DFT results

OH-terminated α-cristobalite SiO2(101) bearing 4.9 single Si–OH groups per square nanometer, C atom (in C8H23OSb2Si2; bonded to 3 H and C) of the adsorbed product of the step O-Sb(OEt)2* + Sb(SiMe3)3 → O-Sb(OEt)(Sb(SiMe3)2)* + SiMe3(OEt) (earlier: Sb(OEt)3 binds at O-H and loses OEt as EtOH), adsorbate coverage of 0.61 per nm²; PBEsol ΔSCF on r2SCAN+rVV10 geometries (remark: its lab check passed, but had no case like this; the product may have lower forms; less sure, as electrons probably drifted into a level that the hole pulls down); C 1s binding energy (referenced to the vacuum level of the adsorbate-free surface, calibrated to one measured line) 290.28 eV
hydroxylated monoclinic HfO2(-111), with 2.3 terminal OH and 2.3 bridging OH per nm², C atom (bonded to O and 3 C; one of 4 alike) of intact adsorbed Hf(OtBu)4, coverage 0.57 per nm²; PBEsol ΔSCF on r2SCAN+rVV10 geometries (remark: its lab check passed, but had no case like this); C 1s binding energy (referenced to the vacuum level of the adsorbate-free surface, calibrated to one measured line) 291.47 eV